First-principles data

Q: What does r2SCAN give for tin replacing germanium at the interface between NiGe(010) and Ge(001) (incorporated dose: 1.55x10^14 at/cm2) (remark: the Fermi level reaches a band edge; an idealized interface; this method failed its lab check)?
A: The ΔSBH for electrons (doped − undoped) is -0.02 eV.

Task: estimate the r²SCAN+rVV10 with HSE06 band edges result for cubic ZrN (100) deposited on orthorhombic As2SO6 (001) (remark: this method failed a lab check: a barrier's change between two metals on one substrate).
Answer: Schottky barrier height for electrons 1.81 eV and Schottky barrier height for holes 3.90 eV

Q: What does r2SCAN give for 4H-SiC (0001) covered by PdAs2?
A: The interfacial energy is 1.59 J/m2.

Q: What does r2SCAN give for NiPd on amorphous Al2O3 (remark: a learned potential made the glass; this method failed a lab check: effective work function on HfO₂)?
A: The EWF is 4.788 eV.

Task: estimate the r2SCAN result for α-Ga2O3 (0001) covered by La.
Answer: interfacial energy -7.50 J/m2

Q: What does r²SCAN+rVV10 give for cubic CoAl (100)/rhombohedral LiCoO2 (10-14)?
A: The shortest distance across the interface is 1.84 Å and the interfacial dipole is 0.99 eV.

Task: estimate the HSE06 result for Ge substituting for Ga at the Au(001)/GaAs(001) interface (incorporated dose: 1.56x10^14 at/cm2) (remark: an idealized interface; the same calculation in r2SCAN failed its lab check on Si and Ge).
Answer: energy for Ga-site substitution in the GaAs interior with respect to the main interfacial site 0.99 eV, ΔE vs. main interface site (Ga site, 3rd atomic layer of GaAs) 0.26 eV and energy difference ΔE for Ga-site substitution in the first GaAs atomic layer, measured from the main interface site 0.00 eV

Q: What does r2SCAN give for ScCu2Ga on c-BN(001)?
A: The interfacial energy is 3.10 J/m2.

Q: What does r²SCAN+rVV10 with HSE06 band edges give for a Cd (0001) coating on Sr-terminated SrHfO3 (101)?
A: The Schottky barrier height for electrons is 2.75 eV.

Task: estimate the r²SCAN+rVV10 result for orthorhombic PtGe (001)/orthorhombic SrZrO3 (010) (remark: this method failed a lab check: work of separation).
Answer: W_sep 1.26 J/m2

Task: estimate the r²SCAN+rVV10 with HSE06 band edges result for Pm-3m YPt3(110) on P63/mmc SrIn2P2(10-10) (remark: this method failed a lab check: a barrier's change between two metals on one substrate).
Answer: Schottky barrier height for electrons 0.97 eV and Schottky barrier height for holes 0.04 eV

Q: What does r²SCAN+rVV10 give for hexagonal WN (10-10)/monoclinic Ba3P14 (011)?
A: The shortest distance across the interface is 2.51 Å and the interfacial dipole is 0.90 eV.

Q: What does r2SCAN give for crystalline Ta3ScN4 on amorphous Al2O3 (remark: a learned potential made the glass)?
A: The Φm of the separated electrode is 4.027 eV and the unrelaxed interfacial separation energy per unit area is 1.118 J/m2.

Task: estimate the r2SCAN result for B-doped Ir at 650 K.
Answer: segregation free energy at grain boundaries (ΔF_seg) -1.648 eV, solute segregation energy at the strongest trapping site -1.790 eV and excess volume per solute atom 8.700 Å^3

Task: estimate the r²SCAN+rVV10 result for tetragonal TaO2 (110)/cubic TaN (100).
Answer: W_sep 1.86 J/m2, shortest distance across the interface 2.04 Å and contact potential difference Φ(TaO2) − Φ(TaN) 1.55 eV

Task: estimate the r2SCAN result for crystalline MoAlN2 on amorphous ZrO2 with 4.5 O/nm² between them (remark: a learned potential made the glass; this method failed its lab check).
Answer: EWF 4.721 eV

Q: What does r²SCAN+rVV10 with HSE06 band edges give for tetragonal TiAl3 (001) deposited on orthorhombic Sr2Ta2O7 (010) (remark: this method failed a lab check: a barrier's change between two metals on one substrate)?
A: The Schottky barrier height for electrons is -0.02 eV and the Schottky barrier height for holes is 4.37 eV.

Task: estimate the r²SCAN+rVV10 result for Pnma LaLuO3(100) on P-6m2 WN(10-12) (remark: this method missed its lab check).
Answer: out-of-plane optical permittivity ε∞,⊥ of the film 4.44

Task: estimate the r²SCAN+rVV10 with HSE06 band edges result for Ru(0001) on SiO2(110) (rutile structure).
Answer: Schottky barrier height for electrons 3.69 eV

Task: estimate the r²SCAN+rVV10 with HSE06 band edges result for P-4m2 HgCdTe2(112) [zincblende (110)] on P63/mmc BaAgSb(10-12).
Answer: VBO (HgCdTe2 relative to BaAgSb) -0.80 eV and CBO (HgCdTe2 relative to BaAgSb) -0.72 eV

Q: What does r²SCAN+rVV10 with HSE06 band edges give for defect chalcopyrite ZnIn2Se4 (100) on a cubic AlP (110) substrate?
A: The VBO (ZnIn2Se4 relative to AlP) is 0.24 eV and the CBO (ZnIn2Se4 relative to AlP) is -0.20 eV.

Q: What does r²SCAN with HSE06 band edges give for AlN (000-1) covered by Rh2Sn (remark: this method failed its lab check)?
A: The Schottky barrier height for electrons is 3.95 eV and the Schottky barrier height for holes is 1.66 eV.

Q: What does r²SCAN+rVV10 give for pyrite-type CuS2 (110)/tetragonal HgCdTe2 (100) [zincblende (110)]?
A: The shortest distance across the interface is 2.46 Å and the interfacial dipole is 0.81 eV.

Q: What does r²SCAN+rVV10 give for an Au (001) coating on ZrSiO4 (100) (remark: this method failed a lab check: a work of adhesion's change between two substrates)?
A: The W_sep is 0.72 J/m2, the work of adhesion (capped at twice the metal surface energy) is 0.72 J/m2 and the Young's contact angle is 119 deg.